Computed values

compound	system	functional	remark	result
amorphous InGaZnO4 generated with a cooling rate of 270 K/ps	H atom (of a hydroxyl; nearest O at 0.977 and 1.98 Å; its O has Zn at 2.00 Å (which has 4 O), In at 2.16 Å (5 O), In at 2.60 Å (6 O)) at interstitial H (charge +1; as a hydroxyl; nearest metals Zn at 2.3 Å, In at 2.5 Å, Zn at 2.8 Å, In at 2.9 Å and Zn at 3.1 Å)	LAK on r²SCAN geometries	such values missed their lab check, which had only other elements; a learned potential made the glass	²H quadrupolar coupling constant (C_Q) 0.262 MHz; electric-field-gradient (EFG) asymmetry η 0.06
amorphous SiO2 with a surface OH density of 4.1 nm⁻²	C atom (in C4H11O3Si; bonded to 2 H, O and C; one of 2 alike) of the adsorbed product of the step O-Si(OEt)3* + H2O → O-Si(OH)(OEt)2* + EtOH (earlier: Si(OEt)4 binds at O-H and loses OEt as EtOH), adsorbed at a surface density of 0.69 × 10¹⁴ per cm²	r²SCAN+rVV10	one small patch, and a learned potential made the glass; the surface is metastable, as it has a lower form; the product may have lower forms	C–H bond length 1.09 angstrom; C–O bond length 1.43 angstrom; internuclear distance of the carbon-carbon bond 1.51 angstrom; vertical distance above the highest heavy atom of the adsorbate-free surface 2.4 angstrom